{"formula": "Ge1 Se1 Sn2 Te2", "sg": "#156", "case": "(11-20) surface plane, t_film = 8.7 Å", "xc": "SCAN", "remark": "doubtful: it includes the strain energy of another functional's geometry", "E_surf [J/m^2]": 0.26}
{"formula": "GeSiO4", "sg": "P21", "case": "(001) surface, 14.1 Å film", "xc": "GGA-PBEsol", "E_surf [J/m^2]": 1.58}
{"formula": "Ge1 Si1 Zr1", "sg": "#22", "case": "(110) surface plane, t_film = 6.6 Å", "xc": "PET-OMat-S (machine-learned potential)", "E_surf [J/m^2]": 1.72}
{"formula": "Pb3 Y1", "sg": "#221", "case": "(111) surface plane, t_film = 8.5 Å", "xc": "PET-OMat-S (machine-learned potential)", "E_surf [J/m^2]": 0.34}
{"formula": "Al1 H4 Li1", "sg": "#215", "case": "(110) surface plane, t_film = 8.5 Å", "xc": "r²SCAN", "remark": "doubtful: it includes the strain energy of another functional's geometry", "E_surf [J/m^2]": 0.25}
{"formula": "Sr3CrN3", "sg": "P63/m", "case": "(0001) surface, 7.9 Å film", "xc": "GGA-PBEsol", "remark": "doubtful: it includes the strain energy of another functional's geometry", "E_surf [J/m^2]": 0.75}
{"formula": "Ti2N2O", "sg": "Cmc21", "case": "(010) surface, 9.0 Å film", "xc": "LDA", "remark": "doubtful: it includes the strain energy of another functional's geometry", "E_surf [J/m^2]": 1.56}
{"formula": "BaSiN2", "sg": "Cmce", "case": "(001) surface, 11.3 Å film", "xc": "SevenNet-0 (machine-learned potential)", "E_surf [J/m^2]": 1.10}
{"formula": "TaNbP2", "sg": "Imm2", "case": "(010) surface, 5.0 Å film", "xc": "LDA", "remark": "doubtful: it includes the strain energy of another functional's geometry", "E_surf [J/m^2]": 3.23}
{"formula": "PtNiGeSi", "sg": "Pmc21", "case": "(010) surface, 17.7 Å film", "xc": "GGA-PBEsol", "E_surf [J/m^2]": 1.97}
{"formula": "Al6 Cu1", "sg": "#12", "case": "(100) surface plane, t_film = 5.6 Å", "xc": "EAM (force field)", "E_surf [J/m^2]": 0.96}
{"formula": "RhCo", "sg": "R-3m", "case": "(10-10) surface, 6.1 Å film", "xc": "PET-OMat-S (machine-learned potential)", "E_surf [J/m^2]": 2.24}
{"formula": "cubic Ag2O", "sg": "#224", "case": "(111) surface plane, t_film = 10.9 Å", "xc": "WC", "E_surf [J/m^2]": 0.65}
{"formula": "wurtzite InSb", "sg": "P63mc", "case": "(11-20) surface, 9.2 Å film", "xc": "GGA-PBEsol", "E_surf [J/m^2]": 0.38}
{"formula": "Ge2 Ni1 Zr1", "sg": "#31", "case": "(100) surface plane, t_film = 7.8 Å", "xc": "vdW-DF-cx", "remark": "doubtful: it includes the strain energy of another functional's geometry", "E_surf [J/m^2]": 1.56}
{"formula": "orthorhombic PtSi", "sg": "#62", "case": "(100) surface plane, t_film = 8.4 Å", "xc": "PET-OMat-S (machine-learned potential)", "E_surf [J/m^2]": 1.32}
{"formula": "Ni1 Pd3", "sg": "#15", "case": "(001) surface plane, t_film = 4.4 Å", "xc": "MACE-MPA-0 (machine-learned potential)", "E_surf [J/m^2]": 1.37}
{"formula": "L12 NbCo3", "sg": "Pm-3m", "case": "(111) surface, 8.3 Å film", "xc": "vdW-DF-cx", "remark": "doubtful: it includes the strain energy of another functional's geometry", "E_surf [J/m^2]": 3.30}
{"formula": "C3 Ta2 Zr1", "sg": "#71", "case": "(001) surface plane, t_film = 9.6 Å", "xc": "GGA-PBE", "E_surf [J/m^2]": 3.68}
{"formula": "Ir1 O2", "sg": "#136", "case": "(001) surface plane, t_film = 6.3 Å", "xc": "LDA", "E_surf [J/m^2]": 3.10}
{"formula": "Pb5S4Te", "sg": "C2/m", "case": "(010) surface, 6.5 Å film", "xc": "r²SCAN", "remark": "doubtful: it includes the strain energy of another functional's geometry", "E_surf [J/m^2]": 0.54}
{"formula": "Se2 Si1", "sg": "#122", "case": "(110) surface plane, t_film = 12.1 Å", "xc": "GGA-PBE", "E_surf [J/m^2]": 0.45}
{"formula": "BeFeCoSi", "sg": "F-43m", "case": "(110) surface, 5.6 Å film", "xc": "LDA", "remark": "doubtful: it includes the strain energy of another functional's geometry", "E_surf [J/m^2]": 3.07}
{"formula": "Cl2 Sr1", "sg": "#58", "case": "(010) surface plane, t_film = 10.0 Å", "xc": "GGA-PBEsol", "E_surf [J/m^2]": 0.26}